Calculated properties

Calculations on S incorporated on the As sublattice (S_As) in Al2PAs in Pca21 (1-in-8 replacement) with GGA-PBEsol yield a net spin moment of the cell of 0.927 μB and a largest spin moment on one atom of 0.106 μB.
Calculations on W substituting for V in BiVO4 in Pnna (1 in 8) with GGA-PBEsol yield a net spin moment of the cell of 1 μB and a largest spin moment on one atom of 0.304 μB.
Calculations on Cl incorporated on the Zn sublattice (Cl_Zn) in ZnN6 (zinc nitride) in C2 (25% Cl doping) with MVS yield a net spin moment of the cell of 1 μB and a largest spin moment on one atom of 0.177 μB.
Calculations on a neutral F interstitial in KAgRuF6 in P312 (27-atom cell) with mBEEF yield a net spin moment of the cell of 7 μB and a largest spin moment on one atom of 1.797 μB.